Simulation summary

GGA-PBEsol gives AuTaNbSb₃ (I2₁2₁2₁, #24) a density of electronic states g(E) within roughly 0.4 eV on either side of the Fermi level of 0.513 states/eV per atom.
GGA-PBEsol gives V₂ZrCo₃ (P4/mmm, #123) a min. optical phonon freq. at Γ (imag. as negative) of 95.25 cm⁻¹.